Calculated properties

formula	case	method	remark	result
an interstitial N2 molecule in amorphous InGaZnO4 of low density (5.53 g/cm³)	mean over sites beside voids, Fermi level at the conduction band minimum, against N2 gas	HSE	a learned potential made the glass; not checked against measurements; without dispersion	formation energy (charge 0) 0.59 eV
CHCHCHCCH adsorbate on NiSi2(111), Si-terminated	-	rev-vdW-DF2	this method missed its lab check	formation energy (against CH4(g) and H2(g)) 6.29 eV
CH3CH2O(ad) on a Ru(0001) slab preloaded with 1.9 C5H4Et groups per nm²	1.59 nm² surface supercell	r²SCAN+rVV10//rev-vdW-DF2	the same calculation in rev-vdW-DF2 missed its lab check on clean surfaces	formation energy (against CH4(g), H2O(g) and H2(g)) 0.93 eV
SiH2SiH2 on the Si-terminated IrSi(011) surface (axes b < a < c)	-	RPBE//rev-vdW-DF2	the same calculation in rev-vdW-DF2 missed its lab check; an adsorbate has partly split; a pose with a barely broken bond is lower; some starts fell apart, so it may be short-lived	formation energy (against SiH4(g) and H2(g)) -1.05 eV
adsorbed Al(CH3) on the Al-terminated γ-TiAl(110) surface	-	RPBE//rev-vdW-DF2	the same calculation in rev-vdW-DF2 missed its lab check	formation energy (against Al(s), CH4(g) and H2(g)) -0.04 eV
RhCp adsorbed on Rh(211)	-	r²SCAN+rVV10//rev-vdW-DF2	the same calculation in rev-vdW-DF2 missed its lab check; the slab's lower magnetic state isn't used	formation energy (against Rh(s), CH4(g) and H2(g)) 4.19 eV
H adatom on Ir(111) already carrying 5.0 O atoms/nm²	1.61 nm² surface supercell	RPBE//rev-vdW-DF2	the same calculation in rev-vdW-DF2 missed its lab check on clean surfaces	formation energy (against H2(g)) -0.25 eV
SiH2F/Mo(111)	-	rev-vdW-DF2	this method missed its lab check	formation energy (against HF(g), SiH4(g) and H2(g)) -3.58 eV
amorphous indium gallium zinc oxide (In:Ga:Zn = 1:1:2 in atomic ratio) with interstitial chlorine	site-averaged, EF at the CBM, relative to ½Cl2	DD-PBE0	a learned potential made the glass; not checked against measurements	formation energy (charge -1) -1.45 eV
amorphous indium gallium zinc oxide (In:Ga:Zn = 4:1:1 in atomic ratio) with interstitial oxygen	at a site where it rests at charge 0 as a peroxide ion, with O bonded to In at 2.32 Å, In at 2.35 Å, Zn at 2.49 Å, and O bonded to In at 2.24 Å, In at 2.27 Å, In at 2.62 Å, Fermi level at the conduction band minimum, against ½O2	HSE	a learned potential made the glass; not checked against measurements, and a related check on crystals missed; a single hole may be bound too weakly; one site in one model; includes a lasting rearrangement of the glass	formation energy (charge -1) 0.39 eV
SiH/W(110)	-	optB88-vdW//rev-vdW-DF2	the same calculation in rev-vdW-DF2 missed its lab check	formation energy (against SiH4(g) and H2(g)) -1.54 eV
CCHCHCHC adsorbate on Al3Ti(110), Al-terminated	-	rev-vdW-DF2	this method missed its lab check	formation energy (against CH4(g) and H2(g)) 6.20 eV
Ti(CH3)/TiSi(210) (Si termination, lattice parameters b < c < a)	-	optB88-vdW//rev-vdW-DF2	the same calculation in rev-vdW-DF2 missed its lab check	formation energy (against Ti(s), CH4(g) and H2(g)) 0.81 eV
SiH3SiHSiH3* on Si-terminated TiSi2(021) (C49 phase, cell with a < c < b)	-	RPBE//rev-vdW-DF2	the same calculation in rev-vdW-DF2 missed its lab check	formation energy (against SiH4(g) and H2(g)) -0.14 eV
interstitially incorporated H2 molecule in amorphous gallium-zinc oxide (Ga:Zn molar ratio of 2:1)	average over void-adjacent sites, EF = EC, referenced to gas-phase H2	HSE	a learned potential made the glass; not checked against measurements	formation energy (charge 0, where H2 stays whole) 0.14 eV
CN adsorbed on Si-terminated CoSi2(111) precovered with 16.1 Si per nm²	1.12 nm² cell	r²SCAN+rVV10//rev-vdW-DF2	the same calculation in rev-vdW-DF2 missed its lab check on clean surfaces	formation energy (against CH4(g), NH3(g) and H2(g)) 2.83 eV; change in adsorption energy from the clean surface (positive if weaker) 0.14 eV